First-principles data

Ta8Rh2GaSn (#89)
functional: optPBE-vdW
enthalpy of formation: -0.1 eV per atom

Hf2CSb (#194)
functional: BEEF-vdW
remark: doubtful: it includes the strain energy of another functional's geometry
enthalpy of formation: -0.7 eV per atom

In3AsS3 (Cm)
functional: LDA
remark: doubtful: it includes the strain energy of another functional's geometry
enthalpy of formation: -0.5 eV per atom

Mo3RuCo2Si3 (#156)
functional: PBEsol
enthalpy of formation: -0.1 eV per atom

SrOsO3 (#12)
functional: HSE06
remark: doubtful: it includes the strain energy of another functional's geometry
enthalpy of formation: -1.7 eV per atom

Nb3V3CoRh (#146)
functional: LDA
remark: doubtful: it includes the strain energy of another functional's geometry
enthalpy of formation: -0.2 eV per atom

Pt2SnSb3 (Pm)
functional: HSE06
enthalpy of formation: -0.6 eV per atom

MgCuSb (#186)
functional: PBEsol
enthalpy of formation: -0.2 eV per atom

KBaMo6Te6 (#174)
functional: PET-OMat-S (machine-learned potential)
enthalpy of formation: -0.6 eV per atom

Sn3SSe5 (P31m)
functional: PET-MAD-S 1.6+D3(BJ) (machine-learned potential)
enthalpy of formation: -0.5 eV per atom

Ga5AlAs4Sb2 (#25)
functional: rev-vdW-DF2
remark: doubtful: it includes the strain energy of another functional's geometry
enthalpy of formation: -0.2 eV per atom

Hf2Ta2V3C7 (R3m)
functional: optB86b-vdW
remark: doubtful: it includes the strain energy of another functional's geometry
enthalpy of formation: -0.7 eV per atom

ScAuIn (P-62m)
functional: PET-OMat-S (machine-learned potential)
enthalpy of formation: -0.7 eV per atom

Sr3SeTe2 (Immm)
functional: mBEEF
remark: doubtful: it includes the strain energy of another functional's geometry
enthalpy of formation: -2.1 eV per atom

YNi4Ga2Al (#166)
functional: TM
remark: doubtful: it includes the strain energy of another functional's geometry
enthalpy of formation: -0.5 eV per atom

VFe5C2 (#4)
functional: PBEsol
enthalpy of formation: -0.1 eV per atom